Calculated properties

the gas-phase reaction [AlH2(vinyl)]2 → 2 AlH2(vinyl) by CCSD(T)//PBE0-D3(BJ) (remark: not checked against measurements) -> ΔH_diss at 298 K 133.6 kJ/mol
gas-phase reaction [BMe2(OtBu)]2 → 2 BMe2(OtBu) by PBE0-D3(BJ) (remark: not checked against measurements) -> ΔH_diss at 298 K 19.9 kJ/mol, reaction entropy at 298 K and 1 bar 261 J/(mol K)
gas-phase reaction [LiEt]2 → 2 LiEt by r²SCAN-D4//PBE0-D3(BJ) -> ΔH_diss at 298 K 194.7 kJ/mol
gas-phase reaction [Au(Me-amd)]2 → 2 Au(Me-amd), Me-amd: N,N'-dimethylacetamidinato by ωB97M(2)//PBE0-D3(BJ) (remark: not checked against measurements) -> ΔH_diss at 298 K 499.9 kJ/mol
gas-phase reaction [GaCl]2 → 2 GaCl by CCSD(T)//PBE0-D3(BJ) -> ΔH_diss at 298 K 56.4 kJ/mol
gas-phase reaction [B(vinyl)Cl2]2 → 2 B(vinyl)Cl2 by ωB97M-V//PBE0-D3(BJ) (remark: not checked against measurements; the dimer is a loose pair) -> ΔH_diss at 298 K 16.5 kJ/mol, Gibbs free energy of reaction at 298 K and 1 bar -32 kJ/mol, Gibbs free energy of reaction at 500 K and 1 bar -68 kJ/mol, Gibbs free energy of reaction at 700 K and 1 bar -105 kJ/mol
the gas-phase reaction [GaH2(OMe)]2 → 2 GaH2(OMe) by ωB97M(2)//PBE0-D3(BJ) (remark: not checked against measurements) -> ΔH_diss at 298 K 189.1 kJ/mol
gas-phase reaction [TiBr4]2 → 2 TiBr4 by CCSD(T)//PBE0-D3(BJ) (remark: not checked against measurements; the dimer is a loose pair) -> ΔH_diss at 298 K 15.9 kJ/mol
gas-phase reaction [AlMeCl2]2 → 2 AlMeCl2 by PBE0-D3(BJ) -> ΔH_diss at 298 K 132.6 kJ/mol, reaction entropy at 298 K and 1 bar 175 J/(mol K)
gas-phase reaction [Zn(SiMe3)2]2 → 2 Zn(SiMe3)2 by PBE0-D3(BJ) (remark: not checked against measurements; the dimer is a loose pair) -> ΔH_diss at 298 K 76.9 kJ/mol, reaction entropy at 298 K and 1 bar 216 J/(mol K)
the gas-phase reaction [Nb(NH2)5]2 → 2 Nb(NH2)5 by r²SCAN-D4//PBE0-D3(BJ) (remark: not checked against measurements) -> ΔH_diss at 298 K 113.9 kJ/mol
gas-phase reaction [YF3]2 → 2 YF3 by ωB97M(2)//PBE0-D3(BJ) (remark: not checked against measurements) -> ΔH_diss at 298 K 256.0 kJ/mol